Calculated properties

hybrid DFT (HSE06) gives monoclinic HfAu5 (space group No. 12) (remark: doubtful: it includes the strain energy of another functional's geometry) a formation energy per atom of -0.28 eV/atom. DFT (PBEsol) gives orthorhombic AgSbS2 (silver antimony sulfide) (space group No. 62) a formation energy per atom of -0.21 eV/atom. Experiment gives AgSbS2 (phase not stated) a formation enthalpy of -103 kJ/mol (298 K, EMF). DFT (r2SCAN) gives In4Sn4Bi3Sb (space group P3m1) a formation energy per atom of 0.04 eV/atom. hybrid DFT (HSE06) gives Rb2VCl3F (space group Immm) (remark: not the ground state) a formation energy per atom of -2.27 eV/atom. vdW-DF-cx gives rhombohedral Sr2RhGa (space group No. 160) (remark: doubtful: it includes the strain energy of another functional's geometry) a formation energy per atom of -0.48 eV/atom. PET-OMat-S (machine-learned potential) predicts that hexagonal Ca2Au3Zn6 (space group No. 189) has a formation energy per atom of -0.42 eV/atom. DFT (r2SCAN) gives monoclinic Rb2CaZn2Se2S2 (space group No. 8) a formation energy per atom of -1.43 eV/atom. WC gives MgInBi (space group F-43m) (remark: doubtful: it includes the strain energy of another functional's geometry) a formation energy per atom of -0.08 eV/atom.